amorphous In-Ga-Zn oxide (In:Ga:Zn = 4:1:1), O atom (bonded to 3 In; to 4 In without the defect; 3.64 Å from the defect) at an O vacancy holding one H (charge -1; as H on metal; the missing O was bonded to 4 In; nearest metals In at 1.6 Å, In at 2.0 Å, In at 2.3 Å, In at 2.7 Å and In at 3.8 Å) by r2SCAN (remark: such values missed their lab check; a learned potential made the glass; it may ionize in a larger cell; metals trap two of the electrons, and in HSE06 such forms are almost never as stable as charge +1; the sign means little, as η is near 1) → ¹⁷O NMR quadrupolar coupling parameter C_Q 3.82 MHz, asymmetry parameter of the nuclear quadrupole interaction 0.92